First-principles data

- 2H-WSe2 (P63/mmc) substitutionally doped with manganese to 6.7×10²⁰ cm⁻³ (4.17% of the tungsten sites), bulk layered crystal, periodic array of neutral dopants, at the undoped r2SCAN+rVV10 lattice, site symmetry mm2, no spin-orbit coupling: LAK on r2SCAN+rVV10 geometries (remark: not checked against measurements; another form is close in energy, and other methods may prefer it; the valence band edge is ill-defined) theoretical mean energy of the second-lowest majority-spin impurity band in the gap (above the valence band edge) 0.82 eV, theoretical bottom of the second-lowest majority-spin impurity band in the gap (above the valence band edge) 0.68 eV, theoretical top of the second-lowest majority-spin impurity band in the gap (above the valence band edge) 0.99 eV, filling of the second-lowest majority-spin impurity band in the gap 0.0 %, share on Mn of the second-lowest majority-spin impurity band in the gap 27 %, share on Mn's neighbors of the second-lowest majority-spin impurity band in the gap 28 %
- 2H-WS2 (P63/mmc) with Fe on 4.17% of the W sites (7.7×10²⁰ cm⁻³), bulk layered crystal, periodic array of neutral dopants, at the undoped r2SCAN+rVV10 lattice, site symmetry -6m2, no spin-orbit coupling: r2SCAN on r2SCAN+rVV10 geometries (remark: not checked against measurements; another form is close in energy, and other methods may prefer it; the valence band edge is ill-defined) theoretical mean energy of the second-lowest majority-spin impurity band in the gap (above the valence band edge) 0.59 eV, theoretical bottom of the second-lowest majority-spin impurity band in the gap (above the valence band edge) 0.47 eV, theoretical top of the second-lowest majority-spin impurity band in the gap (above the valence band edge) 0.64 eV, filling of the second-lowest majority-spin impurity band in the gap 0.0 %, share on Fe of the second-lowest majority-spin impurity band in the gap 8 %, share on Fe's neighbors of the second-lowest majority-spin impurity band in the gap 13 %
- F-43m AlSb with [O_Sb] = 1.1×10²¹ cm⁻³ (6.25% of Sb sites), periodic array of neutral dopants, at the undoped r2SCAN+rVV10 lattice, site symmetry 3m, no spin-orbit coupling: r2SCAN (remark: not checked against measurements) theoretical mean energy of the second-lowest majority-spin impurity band in the gap (above the valence band edge) 1.41 eV, theoretical bottom of the second-lowest majority-spin impurity band in the gap (above the valence band edge) 1.14 eV, theoretical top of the second-lowest majority-spin impurity band in the gap (above the valence band edge) 1.55 eV, filling of the second-lowest majority-spin impurity band in the gap 0.0 %, share on O of the second-lowest majority-spin impurity band in the gap 4 %, share on O's neighbors of the second-lowest majority-spin impurity band in the gap 29 %
- 3C-SiC (F-43m) with Zn on 6.25% of the C sites (3.0×10²¹ cm⁻³), periodic array of neutral dopants, at the undoped r2SCAN lattice, no spin-orbit coupling: TASK on r2SCAN geometries (remark: not checked against measurements; the valence band edge is ill-defined) theoretical mean energy of the second-lowest majority-spin impurity band in the gap (above the valence band edge) 1.35 eV, theoretical bottom of the second-lowest majority-spin impurity band in the gap (above the valence band edge) 0.95 eV, theoretical top of the second-lowest majority-spin impurity band in the gap (above the valence band edge) 1.75 eV, filling of the second-lowest majority-spin impurity band in the gap 100 %, share on Zn of the second-lowest majority-spin impurity band in the gap 29 %, share on Zn's neighbors of the second-lowest majority-spin impurity band in the gap 27 %